Task: estimate the the study of doping limits (r2SCAN, against HSE06's band edges) result for zinc-blende AlP (F-43m).
Answer: n-type doping limit below the conduction band minimum -1.05 eV, p-type doping limit relative to the valence band maximum -0.06 eV and max(n-type doping limit below CBM, p-type doping limit above VBM) -0.06 eV